Simulation summary

Ta5WCo6 (Immm, no. 71) by HSEsol (remark: doubtful: a missing or small moment may come from starting with too little spin, or none) => volume 13.4 Å3/atom